DFT results

a-InGaZnO<sub>4</sub> obtained at a quenching rate of 270 K ps⁻¹, Zn atom (bonded to 4 O at 1.92 to 2.07 Å), melt-quench model no. 8, without defects by LAK on r2SCAN geometries (remark: such values missed their lab check; a learned potential made the glass; the sign means little, as η is near 1) → ⁶⁷Zn NMR quadrupolar coupling parameter C_Q 20.8 MHz